Calculated properties

PBEsol+D3(BJ) predicts that a neutral missing N atom (site 6 of 8) in ordered Ge1.5Si1.5N4 (Pm) (28-site supercell, all Δμ = 0 relative to the elemental phases) (remark: doubtful: it includes the strain energy of another functional's geometry) has a defect formation energy of 3.3 eV.

r2SCAN predicts that a neutral missing N atom in LiBa3N (P6_3/mmc) (30-site supercell, all Δμ = 0 relative to the elemental phases) (remark: doubtful: two programs disagree under PBEsol) has a defect formation energy of 2.4 eV.